Calculated properties

We ran r²SCAN+rVV10 on LaSc5Sb6 [C2/m, #12] and found that its C11 is 116 GPa, its C12 is 37.3 GPa, its C13 is 50.5 GPa, its C22 is 118 GPa, its C23 is 51.2 GPa and its C33 is 104 GPa.